Calculated properties

PBEsol predicts that the bcc Mo Σ13 (510)[001] symmetric tilt grain boundary containing Y (solute coverage of one atom per 0.76 nm²) (remark: the same calculation in r2SCAN missed its lab check) has a segregation energy at the preferred site with respect to the substitutional position in bulk Mo (negative = exothermic) of -2.11 eV.
r2SCAN gives Ru-segregated Mo(001)/TiN(001) coincidence interface (substituting for Mo 3.1 Å from the interface plane, one solute atom per 0.79 nm², matched at 8:9 surface cells, rotated by 45°, TiN strained by -0.7% and -0.7%) (remark: not checked against measurements; an idealized interface, with no sites tried inside the TiN) a solute segregation energy, referenced to a substitutional site in bulk Mo (negative values favour segregation) of -1.09 eV.